We ran r2SCAN+rVV10 with HSE06 band edges on a native Sr interstitial in NaCl-type strontium monoselenide (remark: further charges may be stable) and found that its transition level above valence band (+2/+1) is 2.82 eV and its transition level below conduction band (+2/+1) is 0.24 eV.